First-principles data

Mo2Ni3Ag3 (Pm, monoclinic), shear strain of +4.5% between the [010] and [100] directions by GGA-PBEsol → D(E) averaged from about 0.2 eV below to about 0.2 eV above E_F 0.845 states/eV per atom, ΔE vs. the undeformed cell 4.864 meV per atom, τ 2.482 GPa
IrCo (R-3m, rhombohedral) by vdW-DF-cx (remark: not the ground state) → D(E) averaged from about 0.2 eV below to about 0.2 eV above E_F 1.385 states/eV per atom, ⟨v_F⟩ 4.024 10⁵ m/s, spin polarization near the Fermi level -4.10 %, maximum local spin moment 1.201 μ_B
NaOsCa2O6 (Fm-3m, cubic) by rVV10 → D(E) averaged from about 0.2 eV below to about 0.2 eV above E_F 0.454 states/eV per atom, spin polarization near the Fermi level 25.53 %, maximum local spin moment 0.193 μ_B
ZrWS4 (P-6m2, hexagonal) by GFN1-xTB (tight binding) (remark: doubtful: it relaxed to a cell whose proportions differ from the given one's by over 8%) → D(E) averaged from about 0.2 eV below to about 0.2 eV above E_F 0.184 states/eV per atom
Na3Sb (Pmm2, orthorhombic), P = 2 GPa by LDA (remark: doubtful) → D(E) averaged from about 0.2 eV below to about 0.2 eV above E_F 0.194 states/eV per atom, ⟨v_F⟩ 7.443 10⁵ m/s
CaF2-type PtAl2 by LDA → D(E) averaged from about 0.2 eV below to about 0.2 eV above E_F 0.394 states/eV per atom, ⟨v_F⟩ 9.877 10⁵ m/s
SnSi3 (C2, monoclinic), in the unit cell of GeSi3 by GGA-PBE → D(E) averaged from about 0.2 eV below to about 0.2 eV above E_F 0.216 states/eV per atom
PbGe (F-43m, cubic), in the unit cell of SnGe by r²SCAN → D(E) averaged from about 0.2 eV below to about 0.2 eV above E_F 0.094 states/eV per atom
W3Ge2Si4 (I4/mmm, tetragonal), biaxial ε_∥ = +0.75%, (001) plane by LDA → D(E) averaged from about 0.2 eV below to about 0.2 eV above E_F 0.148 states/eV per atom
TaTi4C5 (R-3m), +3% uniaxial strain along [0001], other dimensions held by GGA-PBEsol → D(E) averaged from about 0.2 eV below to about 0.2 eV above E_F 0.237 states/eV per atom, ΔE vs. the undeformed cell 14.26 meV per atom, uniaxial stress (+ tensile, − compressive) 14.93 GPa
Ag2In4Sn (I4mm), +2.4% biaxial strain in the (100) plane, other dimensions held by r²SCAN → D(E) averaged from about 0.2 eV below to about 0.2 eV above E_F 0.430 states/eV per atom
LaB6 (Pm-3m, cubic), in the unit cell of SrB6 by TPSS → D(E) averaged from about 0.2 eV below to about 0.2 eV above E_F 0.131 states/eV per atom
NbSn2S6 (P-3m1), at 6 GPa by LDA → D(E) averaged from about 0.2 eV below to about 0.2 eV above E_F 0.258 states/eV per atom
Nb3Ru3SnGeSi2 (Pm, monoclinic) by GGA-PBEsol → D(E) averaged from about 0.2 eV below to about 0.2 eV above E_F 0.537 states/eV per atom
Pd3Ga (Pm-3m, cubic) by GGA-PBE → D(E) averaged from about 0.2 eV below to about 0.2 eV above E_F 0.903 states/eV per atom, ⟨v_F⟩ 3.140 10⁵ m/s
Cu6InBi (Pmm2, orthorhombic), biaxial ε_∥ = +3%, (001) plane by PBEsol+D3 → D(E) averaged from about 0.2 eV below to about 0.2 eV above E_F 0.301 states/eV per atom